Calculated properties

compound; space group; method; result
Au2SbTe; R-3m, No. 166; DFT (r2SCAN); "Drude plasma frequency 8.23 eV; RMS Fermi velocity 11.1 ×10⁵ m/s; λ × ρ0 8.61 ×10⁻¹⁶ Ω m²; minimum plasma energy ħω_p 8.08 eV; maximum Drude plasma frequency 8.31 eV; resistivity × MFP along the best axis 8.39 ×10⁻¹⁶ Ω m²"
Nb4WMn5; P4/mmm; DFT (r2SCAN); "Drude plasma frequency 4.49 eV; RMS Fermi velocity 5.56 ×10⁵ m/s; λ × ρ0 14.1 ×10⁻¹⁶ Ω m²; minimum plasma energy ħω_p 3.61 eV; maximum Drude plasma frequency 4.87 eV; resistivity × MFP along the best axis 12.1 ×10⁻¹⁶ Ω m²"
Ba5NiAg; C2/c, No. 15; DFT (r2SCAN); "distance between the nearest barium and nickel atoms 2.97 Å; distance between the nearest barium and silver atoms 3.33 Å"
Zn(IO3)(OH); Cc, No. 9; r2SCAN+rVV10; "zinc electric field gradient (Vzz) -4.51 ×10²¹ V/m²; ηQ(Zn) 0.94; absolute value of eQV_zz/h at the zinc nucleus 13.3 MHz; highest nuclear quadrupole resonance frequency of zinc 3.56 MHz; hydrogen electric field gradient (Vzz) 4.04 ×10²¹ V/m²; ηQ(H) 0.03"